Calculated properties

With HSE06 on r2SCAN+rVV10 geometries, we obtain for a bilayer of GaSe-type GaInS2 (S-Ga-In-S from the bottom) on PtSe2 in AbC BaaB stacking (sites lettered from the bottom, anions in capitals, strained to a common lattice) (remark: not checked against measurements) a VBM energy at 0.21 of the way from Γ to K, with the vacuum level above the slab set to zero of -6.481 eV, a wavefunction weight on layer 1 from the bottom at the valence band edge Ev of 71 %, a wavefunction weight on layer 2 from the bottom at the valence band edge Ev of 29 %, a vacuum-aligned CBM (top-side vacuum, 0.44 of the way from Γ to M) of -4.542 eV, a layer 1 contribution to the CBM (layers counted from the bottom) of 97 % and a layer 2 contribution to the CBM (layers counted from the bottom) of 3 %.